First-principles data

rigid-ion Morse (force field) gives MgZn3O4 (Pm-3m) a mixing energy relative to ZnO and MgO in the Fm-3m structure of 2.578 meV/atom.